DFT results

Crystal  System  Theory  Remark  E(pre-reaction complex) − E(surface) − E(gas-phase reactant) [eV]  ΔE from infinitely separated reactants to infinitely separated products [eV]  Reaction energy from separated reactants to separated products at the most favorable site found [eV]  Reaction energy from isolated reactants to adsorbed products (before desorption) [eV]  ΔE_des (gaseous product) [eV]
α-cristobalite SiO2(101) with 4.9 single silanols per nm²  reaction O-AlMeCl* + H2O2 → O-AlCl(OMe)* + H2O (oxidant's insertion; following O-H* + AlMe2Cl → O-AlMeCl* + CH4; the grafted Al is bonded to one O and one OH of the surface), 1.63 nm² cell  HSE06-D3(BJ)//r²SCAN+rVV10  not checked against measurements  -0.86  -3.78  -3.95  -4.29  0.51